DFT results

According to r2SCAN+rVV10, a single W adatom on Cu(100) with Mg in a quarter of its top layer (remark: the adatom is metastable, as it's lower once it enters or rearranges the surface; functionals disagree on its spin; the added element's arrangement is assumed) has an energy change on swapping places with a surface atom of -1.853 eV.